Calculated properties

Ba<sub>2</sub>Ca<sub>2</sub>SbBiS (I4mm, no. 107), (1 0 0)-oriented surface, thickness t = 13.0 Å by mBEEF (remark: doubtful: it includes the strain energy of another functional's geometry) -> surface energy per unit area 0.62 J m⁻²